Simulation summary

| Formula | Space group | Case | Functional | Remark | O 1s core-level shift relative to the same site in the perfect crystal [eV] | ΔE_B(O 1s) relative to the perfect-crystal O site average [eV] |
|---|---|---|---|---|---|---|
| InGaZnO4 | P2/m | Sn on In's site next to a vacancy of Ga, Ga and Zn ordered in rows, charge -2, on the In site with 6 O at 2.17 to 2.23 Å, atom: O with 1 Sn at 2.03 Å and 2 In at 2.13 Å, 2.0 Å from the defect | HSE06 ΔSCF on r²SCAN geometries | such values missed their lab check | -1.06 | -1.16 |